[DFT-PBEsol] amorphous Ni3Si (a-Ni3Si), melt-quenched, spin-polarised run started ferromagnetic (remark: one sample is partly crystalline; a learned potential made the glass): density = 7.87 g/cm³, volume change from the Pm-3m crystal with as many atoms (uncertain by 0.5 points or more) = 4.1 %
[ωB97M-V//r²SCAN+rVV10] fluorinated monoclinic ZrO2(-111), with 18.0 F per nm², reaction Zr* + 4 F* + 3 Hacnac(g) → Zr vacancy + ZrF(acnac)3(g) + 3 HF(g) (acnac = 4-iminopent-2-en-2-olate) at a top Zr atom (originally bonded to 6 F; already out on the surface, 6.4 Å from its lattice site), in a rebuilt form of the surface, 1.33 nm² cell (remark: r2SCAN+rVV10 missed its lab check on which materials etch; the last uptake includes an O atom's return to its site; the surface has many rebuilt forms, and lower ones may exist; the surface is metastable, as it has a lower form): overall reaction energy per atom removed = 2.78 eV
[harmonic transition-state theory on rev-vdW-DF2] reaction MoCp(CO)2(NO)* → MoCp(CO)(NO)* + CO* on Mo(321) precovered with 10.8 O per nm², simulation cell of 1.67 nm² in the surface plane (remark: this method missed its lab check on clean surfaces' barriers; may be too fast, as any rise to the separated fragments isn't counted): log10 of the forward rate constant in s⁻¹ (200 °C) = 3.3, log10 of the forward rate constant in s⁻¹ (300 °C) = 5.0, log10 of the forward rate constant in s⁻¹ (400 °C) = 6.1, log10 of the reaction probability per collision from the gas (300 °C, if the layer doesn't block it) = 0.0
[B3LYP-D4/C-PCM] first transition state in the aqueous cleavage of the Si-Si bond of Si(OH)3-Si(OH)3 (a cluster model of silicon) by HF2⁻, 3 further explicit waters, etchant at 1 mol/L, associative path; at this point: Si-F forms: Si-Si distance (bond to the leaving group) = 2.342 Å, magnitude of the imaginary frequency = 113 cm-1, Si-F distance (forming bond) = 2.314 Å, angle between the forming bond and the bond to the leaving group = 81 degrees
[DFT-HSE06] V_O–F complex near the a-Al2O3/bixbyite In2O3(001) interface, d_int = 5.2 Å (in a-Al2O3, from interface #1) (remark: one site in one model; a nearby site is lower; a lower state of another sort isn't counted; a lower structure may be missing; the defect moves or rebonds away from this site; includes a wider rearrangement of the stack; not checked against measurements): binding energy (positive if bound) relative to interstitial F 5.2 Å into the amorphous Al2O3 (Fermi level at the VBM of bixbyite In2O3) = 3.95 eV
[RPBE ΔSCF on r²SCAN+rVV10 geometries] clean (100) facet of the cubic polymorph of TaN (distorted structure), C atom (bonded to 3 H and N; one of 4 alike) of intact adsorbed Zr(NEtMe)4, adsorbed at a surface density of 0.65 × 10¹⁴ per cm² (remark: its lab check passed, but had no case like this; the thin slab distorts; the surface is metastable, as it has a lower form; the slab is probably too thin, so it may be 0.4 eV off; the hole is probably overscreened in this small cell): core-level C 1s binding energy (from the Fermi level, calibrated to one measured line) = 286.30 eV
[DFT-r2SCAN] quartz-type germanium(IV) oxide, Al–P complex (Al_Ge–P_Ge), charge 0, C1 symmetry, local vibrational mode: the 12th highest of 12, in a phonon gap (remark: its lab check passed, but had no case like this; may lie within the host's longitudinal optical band): harmonic wavenumber = 339 cm-1
[DFT-r2SCAN] a-In-Ga-O (cation ratio In:Ga = 3:1), O atom (bonded to 3 In and 1 Ga; 3.75 Å from the defect) at interstitial H (charge -1; as a hydroxyl; nearest metals In at 2.3 Å, In at 2.4 Å, In at 2.7 Å, In at 2.9 Å and In at 2.9 Å) (remark: not checked against measurements; a learned potential made the glass; metals trap two of the electrons, and in HSE06 such forms are almost never as stable as charge +1; without the cell's charged background, about 0.2 eV higher per unit of positive charge; with the core hole its sign may differ): initial-state O 1s binding-energy shift (relative to its element's mean in the defect-free film) = 0.48 eV, initial-state O 1s binding-energy shift (relative to the same atom without the defect) = -0.37 eV
[DFT-HSE06] hafnium(IV) silicate (space group I41/amd), N–Ti complex (N_O–Ti_Hf), charge 0, spin 1/2, about Cs symmetry, nucleus: O with 1 Si at 1.62 Å, 1 Hf at 2.09 Å and 1 Ti at 2.26 Å, 2.75 Å from the atom with the most spin, mean of 2 alike: net p spin on the atom (in its PAW sphere) = 0.010 electrons
[DD-RSH-CAM] Si2CN4 (space group Aea2), Cu on Si's site (remark: less sure for a partly filled d or f shell; the carriers may be the host's own; a charge may not be stable; this method missed its lab check): transition level above valence band (+3/+2) = 0.32 eV, transition level below conduction band (+3/+2) = 7.13 eV, transition level above valence band (-2/-3) = 6.91 eV, transition level below conduction band (-2/-3) = 0.55 eV
[DLPNO-CCSD(T)/CBS//B3LYP-D4 plus ωB97M-V/SMD solvation] aqueous-phase reaction between SiF3(NHBH2) and H2O forming BH2(NH2) and SiF3(OH), purely implicit solvation in pure water, undissociated molecules at 1 M (remark: checked against only a few measurements): Gibbs energy of reaction at 25 °C = -54.7 kJ/mol
[RPBE on rescaled r²SCAN geometries] titanium(III) nitride (space group Fm-3m), cleavage along a (100) plane doped with Pt at Ti sites, 2.79 Pt/nm² (1 per 4 in-plane primitive cells), charge-neutral cell, cleaved between planes 2.12 Å apart, Ti and N in the outermost layer of both faces (remark: not checked against measurements): change in the relaxed work of separation per Pt atom (its segregation energy from the crystal to the new surface, negative if it embrittles) = -1.88 eV, relative change in the relaxed work of separation (from the pure crystal's) = -40.4 %, relaxed work of separation (both faces together) = 1.219 J/m²
[PBEsol on rescaled r²SCAN geometries] hafnium disilicide (space group Cmcm), substrate-free layer, 3.16 nm thick, parallel to the (010) plane, atomic layers: 21, termination: Si on Hf (both faces), unrelaxed first interlayer spacing: 2.10 Å, temperature: 300 K, current direction: [001] (remark: not checked against measurements): ballistic conductance per width = 16.8 G₀/nm, ballistic conductance per cross-sectional area = 0.413 ×10¹⁵ S/m², ratio to the bulk's ballistic conductance per area = 0.980, ratio to the bulk's conductivity (at the same constant relaxation time) = 0.893
[DFT-r2SCAN] TiAl (space group P4/mmm), L10 structure, in biaxial tension in (001), equal strains in the plane, free along its normal (remark: not checked against measurements; run without spin, though a magnetic state lies lower at the highest stress; in r2SCAN an instability sets in before the peak): ideal biaxial strength (first peak of the true stress) = 9.12 GPa, engineering biaxial strain at the peak stress = 8 %, ratio of the ideal strength to the biaxial modulus = 0.047
[HISS] monoclinic ZrO2 (space group P21/c), C on O's site, on the O site with 4 Zr neighbours at a mean 2.21 Å, net spin 1 μB at charge -1 and 0 μB at charge -2 (remark: one charge is never the lowest (negative U)): mass-weighted displacement ΔQ between the charge states (-1/-2) = 1.92 amu^½ Å, largest displacement of an atom between the charge states (-1/-2) = 0.11 Å
[DFT-r2SCAN] rutile TiO2 (space group P42/mnm), Ru on Ti's site, net spin 3 μB at charge +1 and 2 μB at charge 0, in a metastable form at charge +1 (remark: depends on the cell's size; the host also self-traps holes; such energies were too low in their lab check): vertical emission energy if radiative (hole capture at charge 0) = 0.39 eV, vertical photoionization energy (hole release from charge +1) = 1.87 eV